Crystal  Space group  Case  Functional  Remark  Hole mass (harmonic mean over directions) [m_e]
trigonal Al1 Ba2 Ga1 H2 Sn2  P3m1  1 + 1 superlattice  PBEsol  doubtful: two programs disagree under PBEsol  0.339
monoclinic Ba2 Mo1 O8 W1  P2/c  2 + 2 superlattice  PBEsol  doubtful  3.018